First-principles data

Task: estimate the r2SCAN result for the v(Pt)^× defect in PtIrBa2Ge (space group P4/nmm) (30-atom cell).
Answer: mean outward shift of the defect site's first shell of neighbours 0.095 Å and largest shift of a host atom 0.410 Å